Computed values

Q: What does TM give for CuGe2As3 (100) (Imm2, No. 44) (7.9-Å-thick slab) (remark: doubtful: it includes the strain energy of another functional's geometry)?
A: The surface energy σ is 0.68 J m-2.

Task: estimate the r2SCAN result for a (001)-oriented surface of MnSi2 (manganese disilicide) (I4/mmm, No. 139) (7.3-Å-thick slab) (remark: doubtful).
Answer: surface energy σ 2.07 J m-2

Task: estimate the HSE06+BSE result for HgSbP (11-20) (P3m1, No. 156) (3.8-Å-thick slab).
Answer: E_B of the lowest-lying direct exciton 0.494 eV and E_X (lowest bright state) 0.712 eV

Task: estimate the HSE06 result for C incorporated on the B sublattice in AuNi3YB (P-31m, No. 162) (sublattice concentration 1/6).
Answer: D(E) averaged from about 0.4 eV below to about 0.4 eV above E_F 0.333 states/eV per atom

Q: What does HSE06 give for Hf substituting for Ti in Ti3Ir2Sn3 (P-62m) (1 in 9)?
A: The D(E) averaged from about 0.4 eV below to about 0.4 eV above E_F is 0.549 states/eV per atom.

Task: estimate the r2SCAN+rVV10 result for Bi incorporated on the Te sublattice in ordered MoS0.5SeTe0.5 (P3m1, No. 156) (sublattice concentration 1/4) (remark: doubtful: the moment doesn't fit the electron count, so bands are partly filled on this k-mesh).
Answer: total spin magnetic moment of the cell 0.750 μB and largest atomic spin magnetic moment 0.137 μB

Task: estimate the r2SCAN+rVV10 result for RuTa3Se8 (Cm, No. 8).
Answer: cell length a 6.803 Å, unit-cell edge length b 25.48 Å and lattice parameter c 3.457 Å

Q: What does r2SCAN give for Hg2MgSTe2 (P1, No. 1)?
A: The Hill shear modulus is 14.33 GPa, the Hill-averaged Young's modulus is 38.72 GPa, the Poisson's ratio (Hill) is 0.351, the longitudinal sound speed in the polycrystalline material is 3.147 km s⁻¹, the speed of sound (shear waves, polycrystal) is 1.508 km s⁻¹ and the Debye temperature from elastic wave velocities is 160.2 K.

Q: What does HSE06 give for Ru2Sc3Mg (110) (P4/mmm, No. 123) (6.8-Å-thick slab) (remark: doubtful: it includes the strain energy of another functional's geometry)?
A: The surface energy σ is 1.78 J m-2.

Task: estimate the vdW-DF3-opt1 result for Y5AsSb4 (I4/mmm).
Answer: D(E) averaged from about 0.2 eV below to about 0.2 eV above E_F 0.131 states/eV per atom

Q: What does PBEsol give for H4Mn2P2SO9 (P1, No. 1) (well-separated dopants) (remark: not the ground state)?
A: The total spin magnetic moment of the cell is 16 μB and the largest atomic spin magnetic moment is 3.350 μB.

Q: What does rev-vdW-DF2 give for CrZrB (001) (P4/nmm, No. 129) (20.1-Å-thick slab)?
A: The E_vac − E_F is 3.82 eV.

Q: What does PBEsol give for a (010)-oriented surface of Ca2SiS4 (calcium thiosilicate) (Fddd, No. 70) (11.9-Å-thick slab)?
A: The surface energy σ is 0.67 J m-2.

Task: estimate the MS0 result for a neutral Y vacancy (next to 3 S and 3 Se) in Y8CSe3S4 (R-3m) (32-atom cell, from the pure elements) (remark: doubtful: it includes the strain energy of another functional's geometry).
Answer: ΔE_f 0.82 eV

Task: estimate the LDA result for S substituting for Sb (next to 1 In and 5 Sn) in InSn2Sb3 (I4/mmm) (1 in 15) (remark: doubtful: it includes the strain energy of another functional's geometry).
Answer: ΔE_sub -1.00 eV

Q: What does HSE06 give for C14 Ir2Mg (10-10) (4.5-Å-thick slab)?
A: The D(E) averaged from about 0.2 eV below to about 0.2 eV above E_F is 0.412 states/eV per atom.

Task: estimate the PET-OMAD-S (machine-learned potential) result for a neutral vacant Sr site in AlPt2TiSr (I-4m2, No. 119) (25-atom cell, chemical potentials of the pure elements).
Answer: ΔE_f 3.01 eV

Q: What does HSE06 give for Mo11V (Immm, No. 71) (remark: doubtful: it includes the strain energy of another functional's geometry)?
A: The formation energy from the elements is -0.04 eV/atom.

Task: estimate the PBEsol result for Cd3Zn3NiMn (Amm2, No. 38).
Answer: mean atomic volume 15.4 A^3/atom

Q: What does HSE06 give for Zn substituting for Ge in SrMg6Ge2 (P4/mmm) (1 in 8) (remark: doubtful)?
A: The ΔE_sub is 0.58 eV.

Q: What does HSE06 give for a neutral Ge-on-Ag antisite in Ba4AgGe (C2/c) (24-atom cell, from the pure elements) (remark: doubtful: it includes the strain energy of another functional's geometry)?
A: The ΔE_f is -1.21 eV.

Q: What does r2SCAN give for Bi incorporated on the Ge sublattice (site 3 of 6) in SnSi3CGe3 (Pm, No. 6) (sublattice concentration 1/12)?
A: The D(E) averaged from about 0.4 eV below to about 0.4 eV above E_F is 0.093 states/eV per atom.

Task: estimate the PET-MAD-S 1.6 (machine-learned potential) result for Cs2SnCl2At2 (I4/mmm).
Answer: formation energy from the elements -1.55 eV/atom

Task: estimate the HSEsol result for a (001)-oriented surface of Ba2GeO4 (dibarium germanate) (I4/mmm, No. 139) (6.5-Å-thick slab).
Answer: E_vac − E_CBM 0.70 eV